Simulation summary

Q: What does HSE06@PBE give for SiO2 (Fd-3m)?
A: The calculated band gap is 7.2 eV.
As measured, SiO2 (quartz, P3121) has a band gap of 9.0 eV (approximate).

Task: estimate the PBE+D3 result for Mg5ZnS6 (P4/mmm).
Answer: heat of formation -1.5 eV atom⁻¹

Task: estimate the DFT-PBE result for B2 nickel monoaluminide (#221) (applied [110]–[001] shear of +4.5%).
Answer: near-Fermi-level density of states (DOS, window half-width ≈ 0.2 eV) 0.414 states/eV per atom, mean carrier speed at the Fermi energy 7.259 10⁵ m/s, energy relative to the unstrained structure 9.247 meV/atom and shear component of the stress tensor 5.525 GPa

Q: What does PW91 give for B2 titanium nickelide?
A: The near-Fermi-level density of states (DOS, window half-width ≈ 0.2 eV) is 1.369 states/eV per atom and the mean carrier speed at the Fermi energy is 3.417 10⁵ m/s.